Calculated properties

[r2SCAN+rVV10] cubic Sb5Se8 [No. 216]: shear modulus = 4.1 GPa, E-modulus = 11.7 GPa, ν = 0.44, ρ = 5.10 g/cm3, hydrostatic bulk modulus = 32.1 GPa, elastic anisotropy (universal index) = 0.01
[r2SCAN] Heusler Pd2SnTm: shear modulus = 31.3 GPa, E-modulus = 86.6 GPa, ν = 0.39, ρ = 11.1 g/cm3, hydrostatic bulk modulus = 126 GPa, elastic anisotropy (universal index) = 0.32
[r2SCAN+U+rVV10] MgV8O20 [Pm]: shear modulus = 36.1 GPa, E-modulus = 89.6 GPa, ν = 0.24, ρ = 3.51 g/cm3, hydrostatic bulk modulus = 47.5 GPa, elastic anisotropy (universal index) = 1.4
[r2SCAN] full-Heusler AlHfRu2: shear modulus = 87.9 GPa, E-modulus = 231 GPa, ν = 0.32, ρ = 11.2 g/cm3, hydrostatic bulk modulus = 211 GPa, elastic anisotropy (universal index) = 0.05
[r2SCAN] β-Ag8Se6Sn: shear modulus = 12.3 GPa, E-modulus = 33.5 GPa, ν = 0.36, ρ = 6.94 g/cm3, hydrostatic bulk modulus = 41.1 GPa, elastic anisotropy (universal index) = 0.34 [observed: density 7.12 g/cm³ (theoretical density from X-ray cell)]
[r2SCAN] orthorhombic AgBaZn3 [No. 42]: shear modulus = 10.4 GPa, E-modulus = 29.0 GPa, ν = 0.40, ρ = 6.50 g/cm3, hydrostatic bulk modulus = 49.1 GPa, elastic anisotropy (universal index) = 9.4
[r2SCAN] monoclinic B2Ba3O6 [No. 12]: shear modulus = 27.4 GPa, E-modulus = 71.6 GPa, ν = 0.31, ρ = 5.09 g/cm3, hydrostatic bulk modulus = 52.8 GPa, elastic anisotropy (universal index) = 2.3
[r2SCAN+rVV10] trigonal Cl6CsGeSc [No. 149]: shear modulus = 3.7 GPa, E-modulus = 10.3 GPa, ν = 0.40, ρ = 2.59 g/cm3, hydrostatic bulk modulus = 16.7 GPa, elastic anisotropy (universal index) = 10
[r2SCAN] tetragonal PTa3 [No. 86]: shear modulus = 96.6 GPa, E-modulus = 254 GPa, ν = 0.32, ρ = 14.7 g/cm3, hydrostatic bulk modulus = 230 GPa, elastic anisotropy (universal index) = 0.52 [observed: density 14.746 g/cm³ (X-ray)]
[r2SCAN] cubic Cu2InLa [No. 225]: shear modulus = 23.9 GPa, E-modulus = 65.1 GPa, ν = 0.36, ρ = 7.86 g/cm3, hydrostatic bulk modulus = 79.0 GPa, elastic anisotropy (universal index) = 0.91
[r2SCAN] alpha-La2O6W: shear modulus = 49.3 GPa, E-modulus = 131 GPa, ν = 0.33, ρ = 6.82 g/cm3, hydrostatic bulk modulus = 128 GPa, elastic anisotropy (universal index) = 0.11
[r2SCAN+U] monoclinic Al2CrO5 [No. 15]: shear modulus = 136 GPa, E-modulus = 341 GPa, ν = 0.25, ρ = 4.25 g/cm3, hydrostatic bulk modulus = 229 GPa, elastic anisotropy (universal index) = 0.17
[r2SCAN+U] monoclinic Ba2FeLaO5 [No. 14]: shear modulus = 33.3 GPa, E-modulus = 86.3 GPa, ν = 0.30, ρ = 5.77 g/cm3, hydrostatic bulk modulus = 69.1 GPa, elastic anisotropy (universal index) = 0.23
[r2SCAN] orthorhombic Ca3In2Zn9 [No. 71]: shear modulus = 30.4 GPa, E-modulus = 77.9 GPa, ν = 0.28, ρ = 5.72 g/cm3, hydrostatic bulk modulus = 58.5 GPa, elastic anisotropy (universal index) = 1.4
[r2SCAN] tetragonal EuGe2Ru2 [No. 139]: shear modulus = 60.2 GPa, E-modulus = 152 GPa, ν = 0.26, ρ = 8.96 g/cm3, hydrostatic bulk modulus = 105 GPa, elastic anisotropy (universal index) = 0.23
[r2SCAN] tetragonal NiSc5Zn4 [No. 123]: shear modulus = 48.3 GPa, E-modulus = 123 GPa, ν = 0.27, ρ = 5.07 g/cm3, hydrostatic bulk modulus = 88.0 GPa, elastic anisotropy (universal index) = 0.80